DFT results

- monoclinic HfO2 [P21/c], Nb on Hf's site next to interstitial N, charge +1, spin 1/2, about C1 symmetry, nucleus: Hf with 6 O at 2.03 to 2.24 Å and 1 N at 2.21 Å, 2.21 Å from the atom with the most spin: PBEsol on HSE06 geometries (remark: hardly checked against measurements for such a metal; this charge is never the stable one; the isotropic part lacks core polarization) isotropic hyperfine coupling constant of ¹⁷⁷Hf 9.31 MHz, ¹⁷⁷Hf dipolar HFC A_dip (A∥ = A_iso + 2A_dip) 1.46 MHz
- HfZrO4 [Pc], La on Zr's site next to Y on Hf's site, polar orthorhombic phase, Hf and Zr in alternate (001) planes, charge -1, spin 1/2, about C1 symmetry, nucleus: Hf with 7 O at 2.01 to 2.34 Å, 2.06 Å from the atom with the most spin: PBEsol on HSE06 geometries (remark: this charge is never the stable one; the isotropic part lacks core polarization) isotropic hyperfine coupling constant of ¹⁷⁷Hf -15.8 MHz, ¹⁷⁷Hf dipolar HFC A_dip (A∥ = A_iso + 2A_dip) -0.74 MHz
- HfSiO4 [I41/amd], Al on Si's site next to N on O's site, charge +1, spin 1/2, about C1 symmetry, nucleus: Hf with 8 O at 2.04 to 2.42 Å, 3.32 Å from the atom with the most spin: HSE06 (remark: this charge is never the stable one; the isotropic part lacks core polarization) isotropic hyperfine coupling constant of ¹⁷⁷Hf 7.59 MHz, ¹⁷⁷Hf dipolar HFC A_dip (A∥ = A_iso + 2A_dip) 1.13 MHz
- corundum (Al2O3), Zr–Hf defect pair (Zr_Al–Hf_Al), charge -1, spin 1/2, about C1 symmetry, nucleus: Hf with 6 O at 2.06 to 2.21 Å, part of the defect, 2.56 Å from the atom with the most spin: r2SCAN on HSE06 geometries (remark: hardly checked against measurements for such a metal; the orbital term is left out, and may be large; the isotropic part lacks core polarization) isotropic hyperfine coupling constant of ¹⁷⁷Hf 11.5 MHz, ¹⁷⁷Hf dipolar HFC A_dip (A∥ = A_iso + 2A_dip) -6.50 MHz
- aluminum nitride (AlN), Hf–Ge defect pair (Hf_Al–Ge_Al), charge +1, spin 1/2, about C1 symmetry, nucleus: Hf with 4 N at 2.02 to 2.08 Å, part of the defect, 2.89 Å from the atom with the most spin: PBEsol on HSE06 geometries (remark: this charge is never the stable one; the isotropic part lacks core polarization) isotropic hyperfine coupling constant of ¹⁷⁷Hf 53.9 MHz, ¹⁷⁷Hf dipolar HFC A_dip (A∥ = A_iso + 2A_dip) 16.7 MHz
- α-quartz SiO2 [P3221], Zr–Hf defect pair (Zr_Si–Hf_Si), charge -1, spin 1/2, about C1 symmetry, nucleus: Hf with 4 O at 1.92 to 1.95 Å, part of the defect, 3.06 Å from the atom with the most spin: r2SCAN on HSE06 geometries (remark: hardly checked against measurements for such a metal; a lower, rearranged state exists; the isotropic part lacks core polarization) isotropic hyperfine coupling constant of ¹⁷⁷Hf 140 MHz, ¹⁷⁷Hf dipolar HFC A_dip (A∥ = A_iso + 2A_dip) 14.0 MHz
- A-type La2O3, Y–Hf defect pair (Y_La–Hf_La), charge 0, spin 1/2, about C1 symmetry, nucleus: Hf with 6 O at 2.10 to 2.16 Å, part of the defect, 3.78 Å from the atom with the most spin: HSE06 (remark: the isotropic part lacks core polarization) isotropic hyperfine coupling constant of ¹⁷⁷Hf 14.2 MHz, ¹⁷⁷Hf dipolar HFC A_dip (A∥ = A_iso + 2A_dip) 0.27 MHz